First-principles data

Calculations on orthorhombic K2TlF5 in Pnma with r2SCAN yield an average volume per atom of 16 Å3/atom.
Calculations on rock-salt PaP with r2SCAN yield a bare intraband plasma frequency ħω_p of 3.07 eV, an energy of the lowest-lying plasmon of 13.16 eV, a solar absorptance at zero transmittance of 51 %, a T_vis of a 10 nm film of 58 % and a mean interband ε″ (800–2500 nm) of 32.
With r2SCAN+rVV10, we obtain for orthorhombic C7H7BF3KO in Pca21 a hole eff. mass (c direction) of 30 m_e.
With r2SCAN, we obtain for Fe2Ni2Ir in C2/m a lightness in the CIE L*a*b* color space of 84, a color coordinate a* of 1, a b* value of 3 and a C* of 3.